Simulation summary

[r²SCAN] monoclinic Ba3IrIn2 [C2/c, no. 15]: density of states at the Fermi level with spin-orbit coupling = 0.70 per eV per atom
[r²SCAN] monoclinic Sc4Cu3Au2 [C2/m, no. 12]: density of states at the Fermi level with spin-orbit coupling = 0.57 per eV per atom
[r²SCAN] hexagonal Hf6IrSn2 [P-62m, no. 189]: density of states at the Fermi level with spin-orbit coupling = 0.63 per eV per atom
[r²SCAN] tetragonal MnCu4Au5 [P4/mmm, no. 123]: density of states at the Fermi level with spin-orbit coupling = 0.31 per eV per atom
[r²SCAN] WRh5Ga4 [P4/mmm]: density of states at the Fermi level with spin-orbit coupling = 0.38 per eV per atom
[r²SCAN] hexagonal LaRhTe [P63/mmc, no. 194]: density of states at the Fermi level with spin-orbit coupling = 0.27 per eV per atom
[r²SCAN] monoclinic La4RhPtAu2 [P2/m, no. 10]: density of states at the Fermi level with spin-orbit coupling = 0.57 per eV per atom
[r²SCAN] triclinic Ti3VW [P-1, no. 2]: density of states at the Fermi level with spin-orbit coupling = 1.01 per eV per atom, binding energy per atom relative to free atoms (SOC included) = 5.20 eV per atom
[r²SCAN+rVV10] rhombohedral RbReCl6 [R-3, no. 148]: density of states at the Fermi level with spin-orbit coupling = 0.32 per eV per atom
[r²SCAN+U] trigonal Ac3CuMn2O9 [P-3m1, no. 164]: density of states at the Fermi level with spin-orbit coupling = 0.07 per eV per atom
[r²SCAN] Ba2Pt3Sn5 [Ibam]: density of states at the Fermi level with spin-orbit coupling = 0.36 per eV per atom
[r²SCAN] monoclinic ZrTa8Nb2 [C2/m, no. 12]: density of states at the Fermi level with spin-orbit coupling = 1.41 per eV per atom, binding energy per atom relative to free atoms (SOC included) = 7.08 eV per atom